Computed values

HSE06 predicts that electrons in TbPO4 (I41/amd) has a S (900 K, doping 1e+18 cm⁻³) of -808 μV K⁻¹, a S (900 K, doping 1e+19 cm⁻³) of -610 μV K⁻¹, a S (900 K, doping 1e+20 cm⁻³) of -412 μV K⁻¹ and a S (900 K, doping 1e+21 cm⁻³) of -219 μV K⁻¹.
HSE06 predicts that BaErAgS3 (C2/m) has an electronic part of the relative permittivity (εel) of 5.68, a real part of the refractive index of 2.38, a birefringence magnitude of 0.024, a reflectance in the transparent region below the gap of 0.167 and an electronic contribution to the polarizability of 21.3 Å³ per formula unit.